Re_3 on the α-cristobalite SiO2(101) surface, surface F concentration 4.9 nm⁻², lowest-energy structure found, unreacted with the surface by DFT-PBEsol (remark: the same calculation in r2SCAN+rVV10 missed its lab check; rests on an intact structure that is metastable against reacting with the surface; a cluster reacted with the surface in this method) -> cluster binding energy per atom vs. separated adatoms on the surface (positive = bound) 3.15 eV, energy per atom relative to the bulk metal 5.58 eV, cohesive energy per atom of the adsorbed cluster, including its bonding to the surface, vs. free atoms (positive = bound) 3.20 eV
Cu_2 cluster on bare TaN(100) with a distorted cubic structure of the substrate, lowest-energy structure found, unreacted with the surface by r2SCAN+rVV10 (remark: this method missed its lab check; the slab's magnetism may be an artefact; a cluster changed between flat and heaped in this method; the heaped form may be barely stable, or a saddle; a soft, vacancy-free slab, unlike the real crystal) -> cluster binding energy per atom vs. separated adatoms on the surface (positive = bound) 0.43 eV, energy required to detach a single atom from the cluster onto the bare surface as an isolated adatom 0.85 eV
cluster of 2 Zn atoms on W(110) precovered with 0.5 ML of O at threefold sites in a (2×1) pattern, lowest-energy structure found, unreacted with the surface by DFT-PBEsol (remark: the same calculation in r2SCAN+rVV10 missed its lab check) -> cluster binding energy per atom vs. separated adatoms on the surface (positive = bound) 0.16 eV, energy required to detach a single atom from the cluster onto the bare surface as an isolated adatom 0.32 eV, energy per atom relative to the bulk metal 0.34 eV, cohesive energy per atom of the adsorbed cluster, including its bonding to the surface, vs. free atoms (positive = bound) 1.24 eV
Ti_5 cluster on monolayer MoTe2, lowest-energy structure found, unreacted with the surface by r2SCAN+rVV10 (remark: this method missed its lab check) -> cluster binding energy per atom vs. separated adatoms on the surface (positive = bound) 1.17 eV, energy per atom relative to the bulk metal 1.89 eV, cohesive energy per atom of the adsorbed cluster, including its bonding to the surface, vs. free atoms (positive = bound) 2.99 eV, fragmentation energy, N → 3 + 2 atoms, both fragments adsorbed 2.59 eV
supported Bi_4 cluster on bare InP(110), lowest-energy structure found, unreacted with the surface by r2SCAN+rVV10 (remark: this method missed its lab check) -> cluster binding energy per atom vs. separated adatoms on the surface (positive = bound) 0.73 eV, energy required to detach a single atom from the cluster onto the bare surface as an isolated adatom 1.51 eV, cohesive energy per atom of the adsorbed cluster, including its bonding to the surface, vs. free atoms (positive = bound) 2.59 eV, fragmentation energy, N → 2 + 2 atoms, both fragments adsorbed 1.89 eV
6-atom Fe nucleus on a Pt(111) substrate, lowest-energy structure found, unreacted with the surface by RPBE (remark: the same calculation in r2SCAN+rVV10 missed its lab check) -> cluster binding energy per atom vs. separated adatoms on the surface (positive = bound) 0.00 eV, energy required to detach a single atom from the cluster onto the bare surface as an isolated adatom 0.05 eV, energy per atom relative to the bulk metal 0.37 eV, cohesive energy per atom of the adsorbed cluster, including its bonding to the surface, vs. free atoms (positive = bound) 3.90 eV, fragmentation energy, N → 4 + 2 atoms, both fragments adsorbed 0.25 eV, fragmentation energy, N → 3 + 3 atoms, both fragments adsorbed 0.24 eV
a 5-atom Ir cluster on Si(111), with one CH3 on each top Si atom, lowest form found, unreacted with the surface by DFT-PBEsol (remark: the same calculation in r2SCAN+rVV10 missed its lab check; may include a change of the surface itself; an atom lies within the surface; a much lower form counts as reacted only by a slightly stretched bond; includes the cost of raising sunken adatoms to the surface; rests on an intact structure that is metastable against reacting with the surface) -> cluster binding energy per atom vs. separated adatoms on the surface (positive = bound) -2.07 eV, energy required to detach a single atom from the cluster onto the bare surface as an isolated adatom -1.11 eV
Sb_3 adsorbed on pristine rutile TiO2(110), lowest-energy structure found, unreacted with the surface by r2SCAN+rVV10 (remark: this method missed its lab check; depends on the slab's thickness) -> cluster binding energy per atom vs. separated adatoms on the surface (positive = bound) 1.09 eV, energy required to detach a single atom from the cluster onto the bare surface as an isolated adatom 1.93 eV, cohesive energy per atom of the adsorbed cluster, including its bonding to the surface, vs. free atoms (positive = bound) 2.39 eV